MoF$_{6}$/Mo$_{3}$Si(110) (Si-terminated, Si precoverage 8.9 nm⁻²), simulation cell of 1.35 nm² in the surface plane by rev-vdW-DF2 -> shortest F–Si bond length between adsorbate and surface 1.71 Å, longest Mo-F bond length in the adsorbate 2.33 Å
bond cleavage in CH$_{3}$CH$_{2}$OH* to yield CH$_{3}$CHOH* and H* on Ru(0001) with an acetylacetonate adlayer of 2.5 ligands nm⁻², 1.59 nm² cell, acac: acetylacetonate by harmonic transition-state theory on r2SCAN+rVV10//rev-vdW-DF2 (remark: the same calculation in rev-vdW-DF2 missed its lab check on clean surfaces' barriers) -> log₁₀ of the forward rate constant k$_{f}$ (s⁻¹) at 200 °C 4.8, log₁₀ of the forward rate constant k$_{f}$ (s⁻¹) at 300 °C 6.3, log₁₀ of the forward rate constant k$_{f}$ (s⁻¹) at 400 °C 7.3, 300 °C reverse rate constant per site at unit coverages, log10(k/s⁻¹) 6.2
SiC (P63mc), 6H polytype, in shear on (10-10) along [-12-10], other stresses relaxed by r2SCAN -> frequency of the softest zone-centre optical mode under 24.5% shear strain (negative values denote imaginary modes) 3.99 THz
zinc-blende gallium monoarsenide, Si$_{As}$–V$_{As}$ pair, charge +1, spin 1/2, about Cs symmetry, nucleus: As with 4 Ga at 2.45 to 2.48 Å, 2.45 Å from the atom with the most spin by HSE06 (remark: this charge is never the stable one; the isotropic part lacks core polarization; in a test radical the isotropic part was over 25% off the all-electron value) -> ⁷⁵As principal hyperfine coupling constant of smallest magnitude 20.3 MHz, arsenic-75 hyperfine tensor eigenvalue with the middle absolute value 23.9 MHz, largest-magnitude principal value of the ⁷⁵As hyperfine tensor 59.7 MHz